Computed values

According to harmonic transition-state theory on rev-vdW-DF2, HCOOH* dissociation to CHOH* + O* on O/Ru(0001) with an initial coverage of 9.8 O atoms/nm² (1.02 nm² cell) (remark: this method missed its lab check on clean surfaces' barriers; the barrier may be too high, as the path starts above the reactants' lowest state) has a log10 of the forward rate constant in s⁻¹ (200 °C) of -2.2, a log10 of the forward rate constant in s⁻¹ (300 °C) of 0.2, a log10 of the forward rate constant in s⁻¹ (400 °C) of 2.0, a log10 of the backward rate constant in s⁻¹ (300 °C, per site at unit coverages) of 5.7 and a log10 of the reaction probability per collision from the gas (300 °C, if the layer doesn't block it) of -9.0.